First-principles data

Q: What does r2SCAN give for CoIrAl<sub>2</sub> in P4/mmm (m/n superlattice, m = 4, n = 4)?
A: The total magnetic moment per atom is 0.09 μB/atom.